Crystal; Symmetry; Case; Functional; Remark; Result
CaInSn; P6_3/mmc; P = 1 GPa; r2SCAN+SOC; -; DOS within ~0.2 eV of EF 0.312 states/eV per atom
W2Ru5; R-3m; (0001) plane strained biaxially by -1.2%; DFT (r2SCAN); -; "DOS within ~0.2 eV of EF 1.067 states/eV per atom; strain-induced change in total energy 8.411 meV per atom; average in-plane normal stress (+ tensile, − compressive) -8.091 GPa"
URhIn; P-62m; -; DFT (LDA); -; "DOS within ~0.2 eV of EF 2.176 states/eV per atom; spin polarisation in the vicinity of the Fermi level 60.83 %; largest atomic spin magnetic moment 1.587 Bohr magnetons"
InGaSb2; R-3m; -; DFT (PBEsol); -; "DOS within ~0.2 eV of EF 0.572 states/eV per atom; average Fermi velocity 9.016 10⁵ m/s"
ZrMnZn3Hg; R3m; +1.6% axial strain in the [0001] direction; DFT (PBEsol); -; "DOS within ~0.2 eV of EF 0.483 states/eV per atom; spin polarisation in the vicinity of the Fermi level -29.55 %; largest atomic spin magnetic moment 2.718 Bohr magnetons; strain-induced change in total energy 1.388 meV per atom; σ (uniaxial, tension positive) 1.649 GPa"
FePd7; Fm-3m; +2.25% biaxial strain in the (110) plane; DFT (PBEsol); -; "DOS within ~0.2 eV of EF 1.343 states/eV per atom; spin polarisation in the vicinity of the Fermi level -32.73 %; largest atomic spin magnetic moment 3.324 Bohr magnetons; E_MCA (positive: easy axis, negative: easy plane) 0.006 meV per atom; MAE density (easy axis if positive) 0.063 MJ/m³; orbital moment of the most magnetic element 0.080 Bohr magnetons"
NbIrCuAl; P42/mmc; -; DFT (LDA); -; DOS within ~0.2 eV of EF 0.553 states/eV per atom
Ba2FePbS6; P4/mmm; -; r2SCAN+SOC; -; "DOS within ~0.2 eV of EF 0.525 states/eV per atom; largest atomic spin magnetic moment 3.197 Bohr magnetons; maximum on-site orbital magnetic moment (absolute value) 0.063 Bohr magnetons"
MoNi3; P6_3/mmc; -; TM; -; DOS within ~0.2 eV of EF 1.045 states/eV per atom
PtAg; R-3m; -; vdW-DF-cx; -; "DOS within ~0.2 eV of EF 0.722 states/eV per atom; average Fermi velocity 5.056 10⁵ m/s"
HfAuZn4; P6/mmm; -0.8% axial strain in the [0001] direction; OFR2; -; DOS within ~0.2 eV of EF 0.345 states/eV per atom
Ag2Cd2InGa; Pm; (001) plane strained biaxially by +2.4%; r2SCAN+D3(BJ)-ATM; -; "DOS within ~0.2 eV of EF 0.313 states/eV per atom; strain-induced change in total energy 5.878 meV per atom; average in-plane normal stress (+ tensile, − compressive) 1.984 GPa"
PdTe5; C2/m; (001) plane strained biaxially by -1%; hybrid DFT (HSE06); -; DOS within ~0.2 eV of EF 0.096 states/eV per atom
CrRh6Pt; P4/mmm; -; DFT (PBEsol); -; "DOS within ~0.2 eV of EF 1.161 states/eV per atom; spin polarisation in the vicinity of the Fermi level 9.99 %; G_VRH 164.0 GPa; E_VRH 412.3 GPa; single-crystal elastic constant C11 443.6 GPa; single-crystal elastic constant C12 217.4 GPa"
Cu3In2Ge; Amm2; -; vdW-DF-C09; -; DOS within ~0.2 eV of EF 0.344 states/eV per atom
VPb2; P6222; -; DFT (PBEsol); not the ground state; "DOS within ~0.2 eV of EF 0.773 states/eV per atom; spin polarisation in the vicinity of the Fermi level 15.12 %; largest atomic spin magnetic moment 1.331 Bohr magnetons"
Au2ClF3; C2; -; DFT (LDA); -; DOS within ~0.2 eV of EF 0.324 states/eV per atom
Zr2FeIr2CoAl2; P-4m2; +0.5% uniaxial strain along [001]; DFT (r2SCAN); -; "DOS within ~0.2 eV of EF 0.171 states/eV per atom; spin polarisation in the vicinity of the Fermi level 60.36 %; largest atomic spin magnetic moment 1.402 Bohr magnetons; strain-induced change in total energy 0.305 meV per atom; σ (uniaxial, tension positive) 1.174 GPa"
TiRuIr2; P4/mmm; -; SCAN; -; "DOS within ~0.2 eV of EF 0.907 states/eV per atom; average Fermi velocity 4.508 10⁵ m/s"
Cr3Si-type Ti3Pt; -; -; DFT (r2SCAN); -; "DOS within ~0.2 eV of EF 1.196 states/eV per atom; G_VRH 57.81 GPa; E_VRH 155.8 GPa; single-crystal elastic constant C11 262.2 GPa; single-crystal elastic constant C12 123.4 GPa; single-crystal elastic constant C44 51.17 GPa"
Ru2NiPdSi2; P4/mmm; -; DFT (r2SCAN); -; "DOS within ~0.2 eV of EF 0.742 states/eV per atom; G_VRH 91.64 GPa; E_VRH 241.1 GPa; single-crystal elastic constant C11 324.9 GPa; single-crystal elastic constant C12 172.7 GPa; single-crystal elastic constant C13 157.3 GPa"
IrPd3Ge2Si2; P4mm; -; DFT (PBEsol); -; DOS within ~0.2 eV of EF 0.206 states/eV per atom
TiMnPd6; P4/mmm; -; DFT (PBEsol); -; "DOS within ~0.2 eV of EF 0.761 states/eV per atom; spin polarisation in the vicinity of the Fermi level 17.97 %; largest atomic spin magnetic moment 3.837 Bohr magnetons"
BaAuGa2; Cmcm; -; r2SCAN+SOC; -; DOS within ~0.2 eV of EF 0.388 states/eV per atom